Computed values

When TaPd₆Zn intermetallic [P4/mmm] is calculated with DFT (PBEsol) (remark: without LO-TO splitting), the highest zone-center phonon is 222 cm⁻¹.
When CaBeSe2 [I-42d] is calculated with PET-OMat-S (machine-learned potential) (remark: without LO-TO splitting), the highest zone-center phonon is 487 cm⁻¹.
When Sc₂MnFeIr₂Al₂ [P4̄m2] is calculated with DFT (PBEsol) (remark: without LO-TO splitting), the highest zone-center phonon is 346 cm⁻¹.
We ran DFT (PBEsol) on beryllium mercury zinc telluride (BeHg₂ZnTe₄) [P4̄m2] (remark: without LO-TO splitting) and found that its highest zone-center phonon is 427 cm⁻¹.